## an extra Sc atom in organosilicate glass (SiCOH) with two methyl groups to three Si, Fermi level at mid-gap
PBEsol on r²SCAN geometries results
remark: not checked against measurements; the glass is a bond-switching model; a higher charge may be more stable
equilibrium charge state: 1 e

## cubic AlP [F4̄3m], Si on P's site at the P core of the 30° Shockley partial, Burgers vector 1/6⟨112⟩, line along ⟨110⟩, glide plane (111), core structure: glide set, with its core atoms paired along the line, one defect per 15.5 Å of line
HSE06 on r²SCAN geometries results
remark: not checked against measurements
thermodynamically stable defect charge state at the core, midgap Fermi level: -1 e
equilibrium charge state q in the bulk for E_F = E_VBM + E_g/2: -1 e
charge transition level ε(+1/0) in the bulk, relative to the VBM: 0.20 eV
charge transition level ε(0/-1) in the bulk, relative to the VBM: 0.69 eV

## hexagonal ZnO [P6₃mc], Sn on Zn's site at the threading screw (c-type) dislocation, b = [0001], line direction [0001], lowest-energy core found, one defect every 10.4 Å along the line
HSE06 on r²SCAN geometries results
remark: not checked against measurements
thermodynamically stable defect charge state at the core, midgap Fermi level: 2 e
equilibrium charge state q in the bulk for E_F = E_VBM + E_g/2: 2 e
(+2/0) transition level above the bulk valence band maximum for the defect at the dislocation core: 2.04 eV
charge transition level ε(+2/+1) in the bulk, relative to the VBM: 2.29 eV